## monoclinic Ag2 Li2 S4 Ti1 [Cm]
PBEsol results
remark: doubtful
harmonic mean of the directional hole effective masses: 2.526 m₀

## monoclinic bismuth disulfide [C2/m], +0.8% uniaxial strain along [001]
r2SCAN+D3(BJ) results
harmonic mean of the directional hole effective masses: 0.323 m₀
elastic strain energy: 0.159 meV/atom
uniaxial stress σ (positive in tension): 0.332 GPa